At the CCSD(T)//PBE0-D3(BJ) level, the gas-phase reaction Ga(OiPr) → Ga + OiPr (remark: not checked against measurements) shows a ΔH_diss(298 K) of the bond of 407.3 kJ mol⁻¹.
According to rev-vdW-DF2//r2SCAN+rVV10, NEt3 adsorbed on amorphous Si3N4 with 4.3 NH2 and 4.3 NH per nm² (undissociated, 0.86 molecules/nm²) (remark: not checked against measurements; one small patch, and a learned potential made the glass; the surface is metastable, as it has a lower form) has an adsorption energy E_ads (negative = exothermic) of -0.61 eV.
At the harmonic transition-state theory on RPBE//rev-vdW-DF2 level, the reaction AlH(CH3)2Cl* + TaCl4* → Ta(CH3)Cl4* + AlH(CH3)Cl* on Al-terminated Al3Ta(110) (remark: the saddle is only one stage's, and another may be higher; the barrier may be too low, as DFT didn't follow the whole path; DFT didn't follow the whole path) shows a log10 of the reverse reaction rate per site in s⁻¹ at unit coverages and 300 °C of -4.0.
According to r2SCAN+rVV10//rev-vdW-DF2, the reaction RuO3(OH)* + H* → RuO3* + H2O* on Al-terminated RuAl(100) (remark: this method puts whole depositions too far uphill) has a ΔrE for separately adsorbed species of 1.08 eV.
At the LAK on r2SCAN geometries level, an O atom (bonded to 1 In and 3 Zn; 3.39 Å from the defect) at an O vacancy holding one H (charge +1; as H on metal; the missing O was bonded to 1 In, 1 Ga and 2 Zn; nearest metals Zn at 2.0 Å, Zn at 2.0 Å, In at 2.5 Å, Ga at 2.9 Å and Ga at 3.2 Å) in amorphous In-Ga-Zn oxide (In:Ga:Zn = 3:1:2) (remark: such values missed their lab check; a learned potential made the glass) shows a ¹⁷O quadrupole coupling constant (C_Q) of 2.00 MHz.
According to r2SCAN on HSE06 geometries, Al on Hf's site next to a vacancy of O in monoclinic HfO2 (P21/c) (charge +2, spin 1/2, on the O site with 3 Hf at a mean 2.08 Å, about C1 symmetry) has an integrated spin density summed over all Al sites of -0.01 electrons, an integrated spin density summed over all Hf sites of -0.01 electrons and an integrated spin density summed over all O sites of 1.02 electrons.
At the r2SCAN with semicore states level, a Zn atom (bonded to 5 O at 1.96 to 2.36 Å) in a-InGaZnO₄ model prepared by cooling at 3 K/ps (melt-quench model no. 5, without defects) (remark: such values missed their lab check; a learned potential made the glass) shows a C_Q(⁶⁷Zn) of 28.2 MHz.
According to rev-vdW-DF2//r2SCAN+rVV10, F₂/α-cristobalite SiO₂(101), surface groups: 2.4 OSiMe3 nm⁻² + 2.4 OH nm⁻² (undissociated, 0.61 molecules/nm²) (remark: not checked against measurements; one of several forms of this termination; at best metastable, as a reacted form is lower in r2SCAN+rVV10) has an adsorption energy E_ads (negative = exothermic) of -0.23 eV.
At the r²SCAN level, the (021) twin boundary in C54 TiSi2 (with a the shortest axis and c the longest) (remark: not checked against measurements) shows a W_sep (work of separation) of 2.71 J/m².
According to GGA-PBEsol, Mn on C's site in 4H-SiC (P63mc) (4H polytype, quasi-cubic (k) C site, charge +2, 3 unpaired electrons, Mn relaxed off the site, like an interstitial beside a vacancy) (remark: from a small supercell, whose images affect the defect strongly) has a distance r(Mn–Si) to the 4th–6th closest Si (counting the neighbours of Mn and those of its starting position) of 2.48 Å, a Mn–Si bond-stretching force constant (4th to 6th closest Si atoms among the neighbours of Mn and of its original site) of 4.2 eV/Å², a d(Mn–Si) for the 7th closest Si atom among the neighbours of Mn and of its initial site of 3.46 Å and a Mn–Si bond-stretching force constant (7th closest Si atom among the neighbours of Mn and of its original site) of -1.1 eV/Å².
At the r2SCAN+rVV10 level, one Ir atom on free-standing pristine graphene sheet under 6% biaxial tension (at the highest point of the minimum-energy path through the sheet) shows an atom–sheet distance, measured from the sheet's mid-plane of 1.30 Å, a QB(Ir) of 0.46 e, a μ_Ir (Hirshfeld) of 0.77 μB, a M_tot of 1 μB, a nearest-neighbor Ir–C distance of 1.96 Å and a structural deformation energy of the sheet of 5.36 eV.
At the HSE06 + transition-state theory with a kT/h prefactor level, a near-interface N dangling bond with three Ga back bonds for Si₃N₄ on polar-oriented GaN (0.9 Å into the GaN from interface 2, the N face, (000-1), of GaN against Si3N4, total charge 0, reaction: N-H + H′2 → N-H′ + HH′) (remark: one path at one site in one model; more than one step, with one saddle converged; not checked against measurements) shows a log10(kf/s⁻¹) with zero-point energy correction at 125 °C of -13.3, a log10(kf/s⁻¹) with zero-point energy correction at 400 °C of -2.3, a zero-point-corrected log10 of the reverse reaction rate in s⁻¹ at 125 °C of -4.3 and a zero-point-corrected log10 of the reverse reaction rate in s⁻¹ at 400 °C of 3.0.
According to DD-PBE0 + transition-state theory with r2SCAN prefactors, oxygen vacancy (V_O) in amorphous indium gallium oxide with In:Ga = 1:5 (sample #3, 180 atoms) (remark: a learned potential made the glass; not checked against measurements; corrected for the glass's own relaxation) has an activation energy of the defect's diffusivity at charge +2, 100 to 400 °C of 1.89 eV and a log10 of the diffusion prefactor in cm²/s (charge +2, 100 to 400 °C) of -1.4.
At the ωB97M-V//ωB97X-D3(BJ) level, dissociative attachment (e + AlF → Al⁻ + F, gas phase) (remark: not checked against measurements) shows an Eth (thermochemical, 0 K) of 6.69 eV.
At the r2SCAN+rVV10 level, wurtzite AlN with 16.7% Mg and 16.7% Ti on the cation sublattice (zero pressure, one Al₃₂Mg₈Ti₈N₄₈ SQS) shows an average Born effective charge of Al perpendicular to the c axis of 2.64 e, an average cc component of the Born effective charge tensor of Al of 2.78 e, an average Born effective charge of Mg perpendicular to the c axis of 1.87 e, an average cc component of the Born effective charge tensor of Mg of 2.07 e, an average Born effective charge of Ti perpendicular to the c axis of 3.43 e and an average cc component of the Born effective charge tensor of Ti of 3.72 e.
According to r2SCAN+rVV10, wurtzite AlN with 16.7% Zn and 16.7% Si on the cation sublattice ((0001) film, equibiaxial strain +1%, one SQS realization, cell contents Al₃₂Zn₈Si₈N₄₈) has a unit-cell volume per cation site of 21.07 Å³, a c-to-a ratio of 1.588, a mean wurtzite internal parameter u of 0.3818 and an in-plane film stress, averaged over the two in-plane directions (tensile > 0) of 4.4 GPa.